Crystal  Space group  Case  Method  Net spin moment of the cell [μB]  Largest spin moment on one atom [μB]
Ga3 In1 N4  P6_3mc  neutral vacant In site, 32-atom simulation cell  PBE  2.995  0.504